Crystal & Space group & Functional & Electrons per atom (filled shells, Hg 5d) & Band centre from the valence band top (filled shells, Hg 5d) [eV] & Electrons per atom (filled shells, O 2p) & Band centre from the valence band top (filled shells, O 2p) [eV] & Electrons per atom (filled shells, Se 4p) & Band centre from the valence band top (filled shells, Se 4p) [eV] \\
\hline
SrHgOSe & P63mc, #186 & r²SCAN & 9.9 & -6.36 & 5.3 & -1.87 & 5.1 & -2.11 \\